DFT results

Formula & Symmetry & System & Theory & Remark & Result \\
\hline
Cu3Ga3SiSe8 & P-4 & - & HSE06 & - & optical permittivity ε_opt 7.28; optical refractive index 2.70; birefringence δ 0.014; below-gap reflectance 0.211; electronic contribution to the polarizability 54.4 Å³ per formula unit \\
SbScTe3 & Pnma & electron transport & r²SCAN + spin-orbit coupling & The undoped crystal's own electrons and holes change the coefficient by 10 μV/K or more up to 10¹⁸ per cm³ at 600 K and up to 10¹⁹ at 900 K, and the second set's often at heavier doping and lower temperature too. Those values hang on the gap, and on giving electrons and holes the same relaxation time. r2SCAN usually makes a gap too narrow. HSE06 gives these bands a gap of 0.95 eV & S (300 K, doping 1e+18 cm⁻³) -518 uV/K; S (300 K, doping 1e+19 cm⁻³) -321 uV/K; S (300 K, doping 1e+20 cm⁻³) -136 uV/K; S (300 K, doping 1e+21 cm⁻³) -22 uV/K \\